- YS₂ (C2/m, #12), in the LuS₂ lattice: DFT-HSE06 Θ_D (elastic) 356.6 K
- Pd₆AlSb (Amm2, #38): DFT-PBEsol atomic volume 15 A^3/atom